the manganese zinc selenide MnZnSe2 (No. 115) was studied in rVV10 (remark: not the ground state), where its G_Hill equals 14.67 GPa, its Young's modulus (Voigt–Reuss–Hill average) equals 37.15 GPa, its elastic stiffness constant C11 equals 64.51 GPa, its elastic stiffness constant C12 equals 20.31 GPa, its elastic stiffness constant C13 equals 19.14 GPa and its elastic stiffness constant C33 equals 23.83 GPa.